Calculated properties

HSE06 gives the Sc_V defect in body-centered cubic vanadium metal (1 in 32) a DOS within ~0.4 eV of EF of 1.059 states/eV per atom. HSE06 predicts that the Sc_Pt defect in Cu3Au-type Pt3V (1 in 24) has a DOS within ~0.4 eV of EF of 0.392 states/eV per atom, a spin polarization near the Fermi level of 27.48 %, a net magnetic moment of the simulation cell (spin only) of 12.95 μ_B and a largest atomic spin magnetic moment of 1.918 μ_B.